amorphous InGaZnO₄, Zn atom (neighbours O at 1.92, 1.94, 1.96 and 2.15 Å; nearest metal In at 2.88 Å; 3.4 Å from the defect) at an O vacancy (charge +2; the missing O was bonded to 2 Ga and 1 Zn; nearest metals Zn at 1.8 Å, Ga at 2.2 Å, Ga at 2.3 Å, Zn at 2.9 Å and Zn at 3.4 Å)
functional: LAK ΔSCF on r2SCAN geometries
remark: not checked against measurements; a learned potential made the glass; without the cell's charged background, about 0.2 eV higher per unit of positive charge
core-level Zn 2p binding-energy shift (relative to its element's mean in the defect-free film): -0.13 eV